Compound, System, Theory, Remark, W 4f core-level shift with respect to the tungsten interstitial in the 0 charge state [eV]
GaN, "W substitutional on Ga (W_Ga), charge +3, atom: W with 4 N at 1.88 Å, part of the defect", PBEsol ΔSCF on r²SCAN geometries, "such values missed their lab check, which had only other elements; the reference defect: metastable, as the same atoms form a lower defect", 4.99